DFT results

When an O atom (bonded to 3 In and 1 Ga at 1.85 to 2.58 Å) in a-InGaZnO (In:Ga:Zn = 2:1:1) (defect-free, quenched sample 7) is calculated with LAK on r²SCAN geometries (remark: such values missed their lab check; a learned potential made the glass; the sign means little, as η is near 1), the C_Q(¹⁷O) is 2.03 MHz. We ran r²SCAN with semicore states on an O atom (bonded to 3 In and 1 Ga at 2.01 to 2.28 Å) in amorphous In-Ga oxide (In:Ga = 3:1) (defect-free, quenched sample 4) (remark: such values missed their lab check; a learned potential made the glass) and found that its C_Q(¹⁷O) is 3.33 MHz. We ran LAK on r²SCAN geometries on an O atom (bonded to 2 In, 1 Ga and 1 Zn; 3.69 Å from the defect) at an O vacancy holding two H (charge 0; as two H on metals; the missing O was bonded to 3 In and 1 Zn; nearest metals In at 2.1 Å, Zn at 2.3 Å, In at 2.5 Å, In at 2.6 Å and Zn at 3.4 Å) in amorphous In-Ga-Zn oxide (In:Ga:Zn = 1:1:2) (remark: such values missed their lab check; a learned potential made the glass; includes a lasting rearrangement of the glass) and found that its C_Q(¹⁷O) is -2.54 MHz. When an O atom (bonded to 1 In, 2 Ga and 1 Zn at 1.87 to 2.49 Å) in amorphous InGaZnO4 (defect-free, quenched sample 3) is calculated with LAK on r²SCAN geometries (remark: such values missed their lab check; a learned potential made the glass; the sign means little, as η is near 1), the C_Q(¹⁷O) is 2.93 MHz. When an O atom (bonded to 1 In and 2 Zn; 3.29 Å from the defect) at interstitial H (charge -1; as H on metal; nearest metals Zn at 1.6 Å, In at 2.1 Å, Ga at 2.7 Å, In at 2.8 Å and In at 3.3 Å) in amorphous In-Ga-Zn oxide (In:Ga:Zn = 2:2:1) is calculated with r²SCAN (remark: such values missed their lab check; a learned potential made the glass; usually not the lowest form at this charge; includes a lasting rearrangement of the glass), the C_Q(¹⁷O) is 4.01 MHz and the ηQ is 0.41. We ran r²SCAN on an O atom (bonded to 1 Ga and 3 Zn at 1.83 to 2.30 Å) in amorphous Ga-Zn oxide (Ga:Zn = 1:5) (defect-free, quenched sample 1) (remark: such values missed their lab check; a learned potential made the glass) and found that its C_Q(¹⁷O) is 2.47 MHz and its ηQ is 0.18. When an O atom (bonded to 1 In and 2 Ga; 3.88 Å from the defect) at interstitial H (charge +1; as a hydroxyl; nearest metals Ga at 2.4 Å, In at 2.7 Å, Ga at 3.0 Å, Ga at 3.0 Å and In at 3.1 Å) in amorphous oxide of In and Ga in the atomic ratio 1:1 is calculated with LAK on r²SCAN geometries (remark: such values missed their lab check; a learned potential made the glass), the C_Q(¹⁷O) is 4.77 MHz. We ran LAK on r²SCAN geometries on an O atom (bonded to 1 In and 2 Zn; 3.18 Å from the defect) at an O vacancy (charge +2; the missing O was bonded to 1 In and 3 Zn; nearest metals Zn at 1.9 Å, In at 2.1 Å, Zn at 2.2 Å, Zn at 3.1 Å and Zn at 3.2 Å) in amorphous oxide of In and Zn in the atomic ratio 1:1 (remark: such values missed their lab check; a learned potential made the glass) and found that its C_Q(¹⁷O) is 4.48 MHz. We ran HSE06 on r²SCAN geometries on an O atom (bonded to 3 Zn; 3.31 Å from the defect) at an O vacancy holding one H (charge -1; as H on metal; the missing O was bonded to 1 In, 2 Ga and 1 Zn; nearest metals Ga at 1.3 Å, In at 1.7 Å, Zn at 2.7 Å, Ga at 3.1 Å and Zn at 3.3 Å) in a-InGaZnO (In:Ga:Zn = 2:1:3) (remark: such values missed their lab check; a learned potential made the glass; metals trap two of the electrons, and in HSE06 such forms are almost never as stable as charge +1; the sign means little, as η is near 1) and found that its C_Q(¹⁷O) is 2.28 MHz. We ran HSE06 on r²SCAN geometries on an O atom (of a hydroxyl; neighbours Ga at 1.85 Å (which has 4 O), In at 2.21 Å (6 O); H at 1.000 Å; 1.0 Å from the defect) at interstitial H (charge +1; as a hydroxyl; nearest metals Ga at 2.4 Å, In at 2.6 Å, In at 2.9 Å, Zn at 3.0 Å and Ga at 3.1 Å) in a-InGaZnO (In:Ga:Zn = 2:3:1) (remark: such values missed their lab check; a learned potential made the glass; includes a lasting rearrangement of the glass) and found that its C_Q(¹⁷O) is 6.64 MHz and its ηQ is 0.40. We ran HSE06 on r²SCAN geometries on an O atom (bonded to 4 Zn; 2.90 Å from the defect) at an O vacancy holding one H (charge -1; as H on metal; the missing O was bonded to 2 In and 2 Zn; nearest metals Zn at 1.8 Å, In at 2.0 Å, Zn at 2.3 Å, In at 2.7 Å and In at 3.7 Å) in amorphous In-Ga-Zn oxide (In:Ga:Zn = 5:1:6) (remark: such values missed their lab check; a learned potential made the glass; it may ionize in a larger cell; metals trap two of the electrons, and in HSE06 such forms are almost never as stable as charge +1; the sign means little, as η is near 1) and found that its C_Q(¹⁷O) is 2.52 MHz. When an O atom (bonded to 1 In and 2 Ga; 3.94 Å from the defect) at an O vacancy holding one H (charge -1; as H on metal; the missing O was bonded to 1 In and 3 Ga; nearest metals In at 2.0 Å, Ga at 2.1 Å, Ga at 2.2 Å, Ga at 2.4 Å and Ga at 3.2 Å) in amorphous oxide of In and Ga in the atomic ratio 1:2 is calculated with HSE06 on r²SCAN geometries (remark: such values missed their lab check; a learned potential made the glass; metals trap two of the electrons, and in HSE06 such forms are almost never as stable as charge +1), the C_Q(¹⁷O) is 3.26 MHz. We ran HSE06 on r²SCAN geometries on an O atom (neighbours Ga at 1.82 Å (which has 4 O), Zn at 1.98 Å (4 O), Zn at 1.99 Å (4 O); 2.93 Å from the defect) at an O vacancy holding one H (charge -1; as H on metal; the missing O was bonded to 1 In, 1 Ga and 2 Zn; nearest metals Zn at 1.6 Å, In at 1.6 Å, Zn at 2.1 Å, Zn at 2.4 Å and Ga at 2.9 Å) in amorphous In-Ga-Zn oxide (In:Ga:Zn = 1:1:4) (remark: such values missed their lab check; a learned potential made the glass; it may ionize in a larger cell; metals trap two of the electrons, and in HSE06 such forms are almost never as stable as charge +1; the sign means little, as η is near 1) and found that its C_Q(¹⁷O) is -3.62 MHz and its ηQ is 0.94. We ran r²SCAN on an O atom (bonded to 3 Ga; 3.17 Å from the defect) at interstitial H (charge +1; as a hydroxyl; nearest metals Ga at 2.3 Å, Ga at 2.3 Å, Ga at 2.8 Å, Ga at 2.8 Å and Ga at 3.2 Å) in amorphous Ga2O3 (remark: such values missed their lab check; a learned potential made the glass) and found that its C_Q(¹⁷O) is 5.65 MHz and its ηQ is 0.21. When an O atom (bonded to 1 In and 2 Zn; 3.26 Å from the defect) at an O vacancy holding two H (charge +2; as one H on metal and a hydroxyl; the missing O was bonded to 1 In, 1 Ga and 2 Zn; nearest metals Zn at 1.8 Å, Zn at 2.0 Å, Ga at 2.2 Å, In at 2.9 Å and Zn at 3.3 Å) in amorphous In-Ga-Zn oxide (In:Ga:Zn = 2:1:2) is calculated with HSE06 on r²SCAN geometries (remark: such values missed their lab check; a learned potential made the glass), the C_Q(¹⁷O) is 4.34 MHz. When an O atom (neighbours Ga at 1.86 Å (which has 4 O), Zn at 1.93 Å (4 O), In at 2.03 Å (6 O); 3.53 Å from the defect) at interstitial H (charge -1; as H on metal; nearest metals Zn at 1.7 Å, Ga at 1.7 Å, Zn at 2.8 Å, Zn at 2.9 Å and Ga at 3.1 Å) in a-InGaZnO (In:Ga:Zn = 5:1:3) is calculated with LAK on r²SCAN geometries (remark: such values missed their lab check; a learned potential made the glass; usually not the lowest form at this charge; includes a lasting rearrangement of the glass), the C_Q(¹⁷O) is 4.80 MHz and the ηQ is 0.43. We ran LAK on r²SCAN geometries on an O atom (bonded to 1 In, 1 Ga and 1 Zn; 3.30 Å from the defect) at an O vacancy (charge 0; the missing O was bonded to 2 In and 2 Zn; nearest metals In at 1.7 Å, Zn at 2.1 Å, In at 2.2 Å, Zn at 2.6 Å and Ga at 3.2 Å) in a-InGaZnO (In:Ga:Zn = 3:1:1) (remark: such values missed their lab check; a learned potential made the glass) and found that its C_Q(¹⁷O) is 4.28 MHz. We ran r²SCAN on an O atom (bonded to 1 In, 1 Ga and 1 Zn; 3.19 Å from the defect) at an O vacancy holding one H (charge +1; as H on metal; the missing O was bonded to 3 In and 1 Ga; nearest metals In at 2.0 Å, In at 2.2 Å, In at 2.3 Å, Ga at 2.8 Å and Zn at 3.2 Å) in a-InGaZnO (In:Ga:Zn = 3:1:2) (remark: such values missed their lab check; a learned potential made the glass) and found that its C_Q(¹⁷O) is 4.96 MHz and its ηQ is 0.23. We ran r²SCAN on an O atom (bonded to 2 In and 1 Ga; 2.27 Å from the defect) at an O vacancy (charge +2; the missing O was bonded to 2 In and 1 Ga; nearest metals Ga at 1.8 Å, In at 2.5 Å, In at 2.6 Å, In at 2.9 Å and In at 3.4 Å) in amorphous In-Ga oxide (In:Ga = 2:1) (remark: such values missed their lab check; a learned potential made the glass; includes a lasting rearrangement of the glass) and found that its C_Q(¹⁷O) is 4.44 MHz and its ηQ is 0.87. When an O atom (bonded to 2 In and 1 Ga; to 3 In and 1 Ga without the defect; 2.46 Å from the defect) at an O vacancy (charge +2; the missing O was bonded to 4 In; nearest metals In at 2.3 Å, In at 2.3 Å, In at 2.6 Å, In at 2.6 Å and In at 3.3 Å) in a-InGaZnO (In:Ga:Zn = 4:2:3) is calculated with HSE06 on r²SCAN geometries (remark: such values missed their lab check; a learned potential made the glass; the sign means little, as η is near 1), the C_Q(¹⁷O) is 4.41 MHz. We ran HSE06 on r²SCAN geometries on an O atom (bonded to 4 In; 3.94 Å from the defect) at an O vacancy (charge 0; the missing O was bonded to 4 In; nearest metals In at 1.6 Å, In at 1.8 Å, In at 2.4 Å, In at 2.5 Å and In at 3.7 Å) in amorphous In2O3 (remark: such values missed their lab check; a learned potential made the glass; the sign means little, as η is near 1) and found that its C_Q(¹⁷O) is 1.62 MHz. We ran LAK on r²SCAN geometries on an O atom (bonded to 2 In and 2 Zn; 3.01 Å from the defect) at an O vacancy (charge +2; the missing O was bonded to 4 Zn; nearest metals Zn at 1.9 Å, Zn at 2.3 Å, Zn at 2.3 Å, Zn at 2.6 Å and Zn at 3.1 Å) in amorphous oxide of In and Zn in the atomic ratio 1:5 (remark: such values missed their lab check; a learned potential made the glass) and found that its C_Q(¹⁷O) is 2.19 MHz. We ran r²SCAN with semicore states on an O atom (bonded to 3 In at 2.08 to 2.12 Å) in a-InGaZnO (In:Ga:Zn = 10:1:1) (defect-free, quenched sample 2) (remark: such values missed their lab check; a learned potential made the glass) and found that its C_Q(¹⁷O) is 4.98 MHz. When an O atom (bonded to 1 In, 1 Ga and 1 Zn; 1.69 Å from the defect) at interstitial H (charge -1; as a hydroxyl; nearest metals Ga at 2.3 Å, Zn at 2.4 Å, Zn at 2.7 Å, Zn at 2.8 Å and In at 3.0 Å) in a-InGaZnO (In:Ga:Zn = 1:3:6) is calculated with LAK on r²SCAN geometries (remark: such values missed their lab check; a learned potential made the glass; metals trap two of the electrons, and in HSE06 such forms are almost never as stable as charge +1), the C_Q(¹⁷O) is 2.70 MHz. When an O atom (bonded to 4 In; 2.82 Å from the defect) at interstitial H (charge +1; as a hydroxyl; nearest metals In at 2.5 Å, In at 2.6 Å, In at 2.7 Å, In at 2.9 Å and In at 3.0 Å) in amorphous In-Zn oxide (In:Zn = 5:1) is calculated with r²SCAN (remark: such values missed their lab check; a learned potential made the glass), the C_Q(¹⁷O) is 3.56 MHz and the ηQ is 0.18. We ran LAK on r²SCAN geometries on an O atom (of a hydroxyl; neighbours Zn at 2.10 Å (which has 4 O), In at 2.17 Å (5 O), In at 2.27 Å (5 O); H at 1.012 Å; 1.01 Å from the defect) at an O vacancy holding two H (charge +2; as one H on metal and a hydroxyl; the missing O was bonded to 3 In and 1 Zn; nearest metals Zn at 1.9 Å, In at 2.1 Å, In at 2.2 Å, In at 2.4 Å and In at 3.6 Å) in amorphous In-Ga-Zn oxide (In:Ga:Zn = 4:1:1) (remark: such values missed their lab check; a learned potential made the glass) and found that its C_Q(¹⁷O) is -3.67 MHz and its ηQ is 0.58. We ran HSE06 on r²SCAN geometries on an O atom (bonded to 1 Ga and 2 Zn; 2.49 Å from the defect) at an O vacancy holding one H (charge -1; as H on metal; the missing O was bonded to 2 Ga and 1 Zn; nearest metals Ga at 1.9 Å, Zn at 1.9 Å, Ga at 2.4 Å, Zn at 3.2 Å and Ga at 3.3 Å) in amorphous oxide of Ga and Zn in the atomic ratio 1:1 (remark: such values missed their lab check; a learned potential made the glass; metals trap two of the electrons, and in HSE06 such forms are almost never as stable as charge +1) and found that its C_Q(¹⁷O) is -4.14 MHz.